Simulation summary

formula & symmetry & method & result \\
\hline
KGeSiH & P3m1 & r2SCAN+rVV10 & magnetic moment 0.0 μB/atom \\
Cs2PtTe2 & Immm & rev-vdW-DF2 & calculated bandgap energy 0.8 eV \\
CaYGe3 (001) & Immm, orthorhombic & r²SCAN & work function Φ 2.3 eV \\
MgRhP (112) & Pnma, orthorhombic & PET-MAD, on a structure that it relaxed and DFT didn't & hydrogen adatom adsorption energy E_ad predicted by an ML potential on its own relaxed structure -0.48 eV; E_ads(CO) from MLIP relaxation -1.46 eV; MLP-predicted E_ad of H minus that of CO on the MLP-relaxed structure 0.97 eV \\